Calculated properties

We ran PBEsol+U on the (101̄0) surface plane of trigonal TiMn₂O₆ in P3̄1m, no. 162 (8.3 Å thick layer) (remark: not the ground state; doubtful: it includes the strain energy of another functional's geometry) and found that its surface energy σ is 2.22 J/m².

When the point defect Na_Sr in tetragonal Sr₂Zn₄AlSn₃ in P4̄m2, no. 115 (1/8 substitution) is calculated with hybrid DFT (HSE06), the density of states N(E) averaged over approximately EF ± 0.4 eV is 0.199 states/eV per atom.

We ran PET-OMAD-S (machine-learned potential) on tetragonal CdSn₄Te₅ in I4, no. 79 and found that its enthalpy of formation is -0.29 eV atom⁻¹.

When tetragonal LaScAl₂O₆ in P4/mmm, no. 123 is calculated with DFT (r2SCAN), the energy of mixing ΔE_mix (reference states: LaAlO₃ and ScAlO₃, both in space group Pm3̄m) is 16.86 meV atom⁻¹.

We ran GW (G0W0@PBE) on monoclinic AgMnO₄ in P2₁/c, no. 14 and found that its theoretical Eg (direct) is 1.698 eV.

When rhombohedral CoSe in R3̄m, no. 166 is calculated with hybrid DFT (HSE06), the theoretical band gap Eg is 0.00 eV.

We ran DFT (r2SCAN) on the point defect Nᵢ⁰ in hexagonal LaRh₆Ge₄ in P6̄m2, no. 187 (supercell of 33 atoms) and found that its max. displacement of host atoms is 0.227 Å.

When cubic Ti₆Ir₇Al₁₆ in Fm3̄m, no. 225 is calculated with r2SCAN+D3(BJ)-ATM+SOC (remark: doubtful), the density of states N(E) averaged over approximately EF ± 0.4 eV is 0.502 states/eV per atom.

We ran hybrid DFT (HSE06) on ZrAgAl in P-6m2 and found that its theoretical band gap Eg is 0.00 eV.

We ran DFT (r2SCAN) on the (11-20) surface of Ti4AuGaC2 in P-6m2 (4.6 Å film) and found that its theoretical band gap Eg is 0.00 eV.

We ran DFT (PBEsol) on a (101̄0) surface slab of PrCd₂ (t ≈ 9 Å, outermost Cd atoms replaced with In) and found that its density of states N(E) averaged over approximately EF ± 0.2 eV is 2.932 states/eV per atom, its spin polarization near the Fermi level is 68.61 % and its largest single-site spin moment (m_max) is 2.230 μB.

We ran hybrid DFT (HSE06) on the (101) surface plane of tetragonal Co₂CuAl₃ in P4/mmm, no. 123 (13.4 Å thick layer) and found that its theoretical band gap Eg is 0.00 eV.

When orthorhombic TaNbGe in Pnma, no. 62 is calculated with hybrid DFT (HSE06), the density of states N(E) averaged over approximately EF ± 0.4 eV is 0.296 states/eV per atom.

When tetragonal Ba₂UMnS₅O in I4mm, no. 107 is calculated with r2SCANh (remark: doubtful: it includes the strain energy of another functional's geometry), the energy of mixing ΔE_mix (reference states: Ba₂UMnO₆ and Ba₂UMnS₆, both in space group Fm3̄m) is -14.14 meV atom⁻¹.

We ran DFT (r2SCAN) on the point defect Oᵢ⁰ in cubic BaSr₂O in Fd3̄m, no. 227 (supercell of 32 atoms) and found that its max. displacement of host atoms is 0.428 Å.

We ran PET-OMAD-S (machine-learned potential) on the (11-20) surface of MgPbSnSe3 in P3m1 (6.2 Å film) and found that its surface energy σ is 0.56 J/m².

We ran DFT (PBEsol) on the (112̄0) surface plane of hexagonal ordered LaAs₀.₅Sb₀.₅ in P6₃/mmc, no. 194 (11.0 Å thick layer) and found that its E_vac − EF is 3.38 eV.

When the point defect As_P⁰ in orthorhombic CdSiAsP in I2₁2₁2₁, no. 24 (supercell of 32 atoms) is calculated with hybrid DFT (HSE06), the theoretical widest DOS gap near the Fermi level EF is 1.839 eV and the theoretical energy gap between occupied and unoccupied states is 1.839 eV.

We ran hybrid DFT (HSE06) on the point defect V_S⁰ (next to 1 Hg, 2 Mg and 1 Zn) in monoclinic Mg₂HgZn₃S₆ in Cm, no. 8 (supercell of 36 atoms) and found that its theoretical widest DOS gap near the Fermi level EF is 3.094 eV and its theoretical energy gap between occupied and unoccupied states is 3.094 eV.

When Sn substituting for Ti (site 2 of 2) in Ti4MnSe8 in R-3m (1 in 16) is calculated with DFT-LDA (remark: doubtful), the density of states N(E) averaged over approximately EF ± 0.4 eV is 0.513 states/eV per atom, the spin polarization near the Fermi level is -5.63 % and the total spin moment per cell is 16.65 μB.

We ran DFT (r2SCAN) on tetragonal CaMgAu₂ in P4/mmm, no. 123 and found that its enthalpy of formation is -0.71 eV atom⁻¹.

We ran r2SCAN+SOC on the point defect Sn_Zn in hexagonal Ti₄AuZnC₂ in P6̄m2, no. 187 (1/4 substitution) and found that its density of states N(E) averaged over approximately EF ± 0.4 eV is 0.586 states/eV per atom.

When monoclinic Hf₂ZrS₂Se₄ in C2/m, no. 12 is calculated with rVV10, the hole eff. mass (directional harmonic avg.) is 0.510 m_0, the isotropic shear modulus μ (Hill approximation) is 23.32 GPa, the VRH Young's modulus is 57.62 GPa and the νH is 0.235.

We ran DFT (r2SCAN) on orthorhombic Ba₃LaRuZnO₈ in Amm2, no. 38 and found that its V/N is 15.3 Å³/atom.

We ran r2SCAN+SOC on a neutral C vacancy (next to 3 Hf and 3 Ti) in Hf2WTiC4 in R3m (32-atom cell, from the pure elements) and found that its defect formation enthalpy ΔHf is 1.33 eV.

We ran optB88-vdW on the (112̄0) surface plane of hexagonal La₂PdCuGe₂ in P6̄m2, no. 187 (6.4 Å thick layer) (remark: doubtful: it includes the strain energy of another functional's geometry) and found that its surface energy σ is 1.40 J/m².

We ran hybrid DFT (HSE06) on Rb2Cu2Mn2TeS3 in C2 (remark: not the ground state) and found that its mean nearest-neighbour (NN) distance of tellurium for a coordination number of 4 is 2.710 Å and its mean nearest-neighbour (NN) distance of sulfur for a coordination number of 4 is 2.452 Å.

When a neutral Ga vacancy (site 1 of 4) in In3Ga4AlSb8 in Cm (48-atom cell) is calculated with DFT (r2SCAN), the avg. 1NN radial relaxation around the defect (+ outward, − inward) is -0.208 Å and the max. displacement of host atoms is 0.352 Å.

We ran PBEsol+SOC on the point defect Sb_Bi in a sheet of MgZnBi (1/8 substitution) (remark: doubtful) and found that its E_vac − EF is 4.06 eV.

When the (001) surface of TaPt2 in Immm (12.7 Å film) is calculated with hybrid DFT (HSE06), the E_vac − EF is 5.30 eV.

We ran vdW-DF2 on the point defect V_Zr⁰ in tetragonal ZrTa₂WC₄ in I4̄m2, no. 119 (supercell size: 32 atoms, reference: pure elements) (remark: doubtful: it includes the strain energy of another functional's geometry) and found that its defect formation enthalpy ΔHf is 2.16 eV.

When the (110) surface of MgNbOsGa in F-43m (6.6 Å film) is calculated with MS1, the E_vac − EF is 4.08 eV.